DFT results

Within r²SCAN, F on O's site next to F on O's site in MgO in Fm-3m (in its lowest form at each charge) (remark: the pair may not be bound; not checked against measurements) is found to have a relaxation volume ΔV$_{rel}$ of the +2 charge state, Fermi energy at the valence band edge of 5.8 Å^3, a trace of the relaxation volume tensor for q = +2, E$_F$ at the CBM of 25.4 Å^3, a min. slope of formation energy vs. (001) biaxial tensile strain across orientational variants of the defect, q = +2, E$_F$ = VBM of -90 meV/%, a maximum dE_f/dε over defect orientations for biaxial tensile strain in the (001) plane, q = +2, E$_F$ at the VBM of -79 meV/%, a strain sensitivity of the defect formation energy under [110] uniaxial tensile stress, signed minimum over orientations (q = +2, Fermi level at VBM) of -45 meV/% and a strain coefficient of the formation energy (tension positive) for uniaxial loading along [110] with free lateral relaxation, most positive over orientations, charge +2, Fermi level at E$_V$ of -38 meV/%. Within r²SCAN+rVV10 on rescaled rev-vdW-DF2 geometries, B in place of one W atom 3.1 Å below the Si-terminated tetragonal WSi2(112) surface (B relaxes off the site) (remark: the same calculation in rev-vdW-DF2 missed its lab check on pure metals; a host atom moved far off its site; metastable, as the impurity lies lower away from the site) is found to have a substitutional impurity formation energy (μ_B set by gaseous BH$_3$ minus 3/2 H$_2$, μ_W by bulk solid W) of 2.50 eV and a segregation energy relative to the equivalent site 5.1 Å below the surface (negative if this site is favored) of -1.41 eV. W$_5$Si$_3$ in I4/mcm was studied in PBEsol (remark: not checked against measurements), where its a-axis Drude plasma energy squared equals 13.6 eV² and its cc component of the squared intraband plasma frequency, (ħω_p,cc)² equals 12.1 eV². Within optB88-vdW//rev-vdW-DF2, the reaction Al(dmap)I2* → Al(dmap)I* + I* on Al/Ni-terminated NiAl(110) (dmap: 1-dimethylamino-2-propoxide) (remark: the same calculation in rev-vdW-DF2 missed its lab check; the barrier may be far too high, as the path may not begin at the reactant's lowest pose; the path may not begin at the reactant's pose; no saddle was found on the path) is found to have an apparent activation energy along the proposed path, relative to the reactant in the gas phase of -1.20 eV. The reaction O-H* + Hf(NMe2)4 → O-Hf(NMe2)3* + HNMe2 (with further changes of bonds; Hf(NMe2)4 = tetrakis(dimethylamido)hafnium) on NH$_2$/OH/NH-terminated amorphous Si$_2$N$_2$O (1.7, 3.4 and 3.4 groups/nm², respectively) (1.18 nm² cell) was studied in ωB97M-V//r²SCAN+rVV10 (remark: not checked against measurements; its edge-sharing tetrahedra may be unusually reactive; one patch of a glass that a learned potential made; other bonds change too; the slab has a lower form), where its reaction energy from the separated reactants to the adsorbed products equals -2.51 eV, its ΔE, separated reactants → separated products equals -1.90 eV and its ΔE$_{des}$ (gaseous product) equals 0.61 eV. A Ga atom (bonded to 4 O at 1.82 to 1.86 Å) in non-crystalline In–Ga–Zn oxide with [In]:[Ga]:[Zn] = 5:1:6 (defect-free, quenched sample 3) was studied in r²SCAN with semicore states (remark: such values missed their lab check; a learned potential made the glass), where its ⁷¹Ga quadrupole coupling constant (C_Q) equals 12.8 MHz. A pair made of a Sn substitutional and a F interstitial defect in c-Si (charge 0, spin 1/2, about Cs symmetry, nucleus: Si with 4 Si at 2.33 to 2.37 Å, 3.22 Å from the atom with the most spin, mean of 2 alike) was studied in HSE06 (remark: this charge is never the stable one; probably depends on the cell's size; the isotropic part lacks core polarization), where its ²⁹Si principal hyperfine coupling constant (smallest in magnitude) equals -28.2 MHz, its ²⁹Si principal hyperfine coupling constant (intermediate in magnitude) equals -29.7 MHz and its silicon-29 hyperfine interaction along the principal axis of strongest coupling equals -29.9 MHz. Within r²SCAN, RuAl (CsCl prototype), Σ3 (112)[1$\bar{1}$0] symmetric tilt grain boundary, Ti on Al site (one solute atom per 0.87 nm²) (remark: not checked against measurements; the host has moments that may be an artifact) is found to have a lowest segregation energy, referenced to a substitutional site in bulk RuAl (negative values favour segregation) of -0.10 eV. the gas-phase reaction RuOF2 → RuF2 + O was studied in ωB97M(2)//PBE0-D3(BJ) (remark: not checked against measurements; a ground state's spin is unsure; spin-orbit coupling is treated only roughly), where its ΔH$_{rxn}$ at 298 K equals 455.0 kJ mol⁻¹. In$_2$O$_3$:Tl (Ia-3, [Tl] = 9.5×10²⁰ cm⁻³, 3.12% of In sites) (periodic array of neutral dopants, site beside 6 O, at the undoped r2SCAN lattice, a competing form, moved to the site beside 6 O, site symmetry -3) was studied in r²SCAN (remark: not checked against measurements), where its energy relative to the preferred form with site symmetry 2 equals 0.06 eV, its mean bond distance between the thallium atom and its first neighbours equals 2.262 Å and its off-site displacement of the thallium atom equals 0.00 Å. Within r²SCAN+rVV10, a free-standing (001) film of 6 cation layers cut from polar orthorhombic (Pca21) HfO2 (polar axis c, at -3% biaxial strain, with 1 × (OH⁻ added on the positive face and H⁺ added on the negative face) per 25 Å² cell) (remark: not checked against measurements) is found to have an E$_{surf}$ (mean of both faces, relative to the equally strained crystal and free H2O at 0 K) of 1.6 J/m^2, an energy relative to the bulk monoclinic (P21/c) phase without strain and free H2O at 0 K of 549.6 meV per cation and an energy of the corresponding bulk at the same strain with respect to unstrained monoclinic (P21/c) bulk of 145.9 meV per cation. O-vacancy defect in low-density a-InGaZnO$_4$ (5.24 g cm⁻³) (Fermi level at the conduction band minimum, against ½O2) was studied in HSE06 (relaxed in HSE06) (remark: a learned potential made the glass; not checked against measurements), where its standard deviation over samples of the lowest formation energy plus long-range migration barrier, charge +2 equals 0.27 eV. a bilayer of WSSe (S-W-Se from the bottom) in AbA CbC stacking (sites lettered from the bottom, anions in capitals) was studied in HSE06-D3(BJ) on r²SCAN+rVV10 geometries (remark: not checked against measurements), where its electrostatic potential jump from the vacuum below to the vacuum above equals 1434.2 mV. Dicarbonyl(methylcyclopentadienyl)(nitrosyl)molybdenum adsorbed on (0001) surface of β-Si$_3$N$_4$ with 6.0 OH and 6.0 NH groups per square nanometre (1.50 nm² cell) was studied in rev-vdW-DF2//r²SCAN+rVV10 (remark: not checked against measurements; the slab has a lower form), where its molecular adsorption energy, E(surface + molecule) − E(surface) − E(molecule) equals -0.65 eV. Within HSE06 on r²SCAN geometries, an O atom (bonded to 3 In and 1 Ga; to 2 In and 1 Ga without the defect; 2.82 Å from the defect) at interstitial H (charge +1; as a hydroxyl; nearest metals In at 2.5 Å, In at 2.7 Å, In at 2.7 Å, Ga at 2.8 Å and Ga at 2.9 Å) in amorphous InGaO_x (In/Ga = 3/1) (remark: such values missed their lab check; a learned potential made the glass; includes a lasting rearrangement of the glass) is found to have an oxygen-17 quadrupolar coupling C_Q of 2.92 MHz. CH$_3$N(CH$_3$)CH$_2$CHN(CH$_3$)CH$_3$ on Al/Co-terminated CoAl(110) was studied in rev-vdW-DF2, where its adsorbate C–C bond length equals 1.55 Å. A Ni interstitial defect in wurtzite CdS in P6$_3$mc was studied in r²SCAN+rVV10, where its r$_{min}$(Ni–S), charge state q = +2 equals 2.27 Å and its r$_{min}$(Ni–S), charge state q = +1 equals 2.25 Å. The removal of one surface atom as InH3(g) on initially bare InP(110), after adsorbing 5.4 H per nm² (1.47 nm² cell) was studied in HSE06//r²SCAN+rVV10 (remark: not checked against measurements; an upper bound), where its ΔE$_{removal}$ at the most favorable site found, with any ligands drawn from the surface equals 3.89 eV. Within ωB97M-V/C-PCM//B3LYP-D4, the aqueous cleavage of the Ta-N bond of TaO(OH)2-NHTaO(OH)2 (a cluster model of the oxidised surface of a nitride of Ta) by OH⁻ (3 further explicit waters, etchant at 1 mol/L, hydrolysis) (remark: this method missed its lab check; includes the metal's uptake of water; the metal may hold too few waters; forms with a further bridge, which can be much lower, were left out) is found to have a ΔG(separated reactants → reactant complex) at 25 °C of -188.2 kJ mol⁻¹, a relative Gibbs free energy of the Ta–N cleavage TS at 25 °C (separated reactants = 0) of -161.7 kJ mol⁻¹ and a Gibbs free energy of the product complex relative to the separated reactants at 25 °C of -170.0 kJ mol⁻¹. the gas-phase bond fission of SbCl$_2$(NCO) yielding SbCl(NCO) + Cl was studied in r²SCAN-D4//ωB97X-D3(BJ) (remark: not checked against measurements), where its bond strength (BDE, 0 K) equals 3.40 eV. ZnEt2 adsorbed on bare rutile SnO2(110) (coverage 0.78 per nm², intact) was studied in rev-vdW-DF2//r²SCAN+rVV10 (remark: not checked against measurements; the gap nearly closes, so it's sensitive to the cell and method; depends on the slab's thickness; at best metastable, as a reacted form is lower in r2SCAN+rVV10), where its E$_{slab}$+ads − E$_{slab}$ − E$_{ads}$,free equals -1.29 eV. the F-43m GaAs host with germanium incorporated at 3.7% of the arsenic lattice positions (8.1×10²⁰ cm⁻³) (periodic array of neutral dopants, at the undoped r2SCAN lattice, no spin-orbit coupling) was studied in LAK on r²SCAN geometries (remark: not checked against measurements), where its doped-to-undoped band velocity ratio at the Fermi surface, corrected for supercell band folding equals 1, its unfolded-band spectral weight at k$_F$ equals 85 %, its Ge-derived fraction of the band at the Fermi level E$_F$ equals 10 % and its band weight on replaced host atom (undoped, at FS) equals 2.6 %. Within PBEsol, the (334) symmetric tilt boundary about the [1$\bar{1}$0] axis in β-phase Sn (remark: not checked against measurements; a lower structure may exist; the work of separation may be too high; the boundary is a wide layer) is found to have a work of separation of 0.85 J/m^2. a supported Mo_3 cluster on SiC(0001) (4H polytype, one terminal H on every top Si site) (lowest form found, including any reaction with the surface) was studied in PBEsol (remark: the same calculation in r2SCAN+rVV10 missed its lab check; it reacts with the surface, and a lower structure may well be missing), where its average adatom–adatom binding energy per atom of the cluster, isolated-adatom reference (positive = attractive) equals 1.85 eV, its E$_f$/atom, referenced to the bulk metal equals 2.66 eV and its binding energy per atom relative to free atoms (positive = bound) equals 4.46 eV.